Within r²SCAN+rVV10, OsICl6 in C2/m is found to have an average Bader charge of Os of 1.67 e, an average Bader charge of I of 0.47 e and an average Bader charge of Cl of -0.36 e.
CoZrP in Pnma, no. 62 was studied in DFT-r2SCAN, where its L* equals 76, its CIELAB a* equals 2, its color parameter b* equals 2 and its colour coordinate C* (CIELAB) equals 2.